Simulation summary

1. Y$_{2}$O$_{2}$Te (yttrium oxytelluride) [I4/mmm, no. 139]: DD-r2SCANH with spin-orbit coupling computed E$_{gap}$ 2.1 eV
2. Lu$_{2}$IrH$_{2}$ [I4/mmm, no. 139]: DFT (PBEsol) resistivity of a square wire of width 8 nm at 300 K 22.5 μΩ·cm